Simulation summary

At the DFT-r2SCAN level, Li4Pa3HfSe8 in No. 166 shows a Fermi-level density of states g(EF) in the presence of SOC of 0.37 per eV per atom.
According to DFT-r2SCAN, Mg3Si6P8 in No. 212 has an electron effective mass mn* (density of states) of 5.4 m_e, an effective density of states in the conduction band at room temperature of 3.2e+20 per cm³, an energy offset of the second conduction band from the first of 0.00 eV, a hole effective mass of 5.3 m_e, a m*_DOS,h of 7.8 m_e and a Nv at room temperature of 5.4e+20 per cm³.
At the DFT-r2SCAN level, NiGaAl in No. 62 shows an aluminum 3p occupation number per atom of 2.1 and a normalized first moment of the occupied Al 3p projected density of states about EF of -4.17 eV.
At the DFT-r2SCAN level, MgNi2Pt9 in No. 123 shows a PDOS(EF) of nickel 3d orbitals per eV per atom of Ni of 1.69 and a PDOS(EF) of platinum 5d orbitals per eV per atom of Pt of 0.91.
According to DFT-r2SCAN, Sr3CaSi8 in R32 has a density of states at the Fermi level of 0.15 per eV per atom.
At the DFT-r2SCAN level, HfNbSnB in P-3m1 shows an ε2 at 0.5 eV excluding the intraband (Drude) term of 51, an ε2 at 0.75 eV excluding the intraband (Drude) term of 36, an ε2 at 1 eV excluding the intraband (Drude) term of 25, an ε2 at 1.25 eV excluding the intraband (Drude) term of 21, an ε2 at 1.5 eV excluding the intraband (Drude) term of 19 and an ε2 at 2 eV excluding the intraband (Drude) term of 19.
According to DFT-r2SCAN, ScZr2Ru in No. 71 has a C11 of 215 GPa, a C12 of 51.2 GPa, a C13 of 83.0 GPa, a C22 of 182 GPa, a C23 of 59.1 GPa and a C33 of 194 GPa.
According to DFT-HSE06, Rb3KTl2F6 in C2/m has a calculated bandgap of 5.0 eV.
According to DFT-r2SCAN, PdTi3Te6 in R-3 has a free-carrier plasma frequency of 2.39 eV, a square root of the mean-square Fermi velocity of 3.41 ×10⁵ m/s, an electrical resistivity times electron MFP of 31.4 ×10⁻¹⁶ Ω m², a minimum unscreened plasma frequency of 2.26 eV, a ħω_p (max) of 2.45 eV and a ρλ product along the best axis of 30.5 ×10⁻¹⁶ Ω m².
According to r²SCAN+U, MgCr3O9 in No. 9 has a chromium 3d occupation number per atom of 3.9, a Cr 3d-band center vs. VBM (occupied states) of -4.84 eV, an oxygen 2p occupation number per atom of 4.7 and an O 2p-band center vs. VBM (occupied states) of -3.78 eV.
At the DFT-r2SCAN level, Ag2InBS4 in No. 82 shows a bulk modulus divided by modulus of rigidity of 4.16, a longitudinal speed of sound of 4.49 km/s, a shear sound velocity of 1.92 km/s, an average elastic wave velocity vm of 2.17 km/s, a θ_Debye of 237 K and a minimal lattice thermal conductivity (k_min) of 0.62 W/(m·K).
At the DFT-r2SCAN level, PtZn4 in No. 87 shows a PDOS(EF) of platinum 5d orbitals per eV per atom of Pt of 0.14 and a PDOS(EF) of zinc 3d orbitals per eV per atom of Zn of 0.006.